Within r²SCAN shifted to the HSE06 gap, Ta3Pr2O8Se2 (Pnnm) is found to have a refractive index na at 589 nm of 2.40, a refractive index at 589 nm for light polarized along b of 2.49 and a refractive index along the c axis at 589 nm of 2.78. U3TlO9 (Cmmm) was studied in r²SCAN+U, where its me*[100] equals 16 m₀ and its c-axis electron effective mass equals 21 m₀.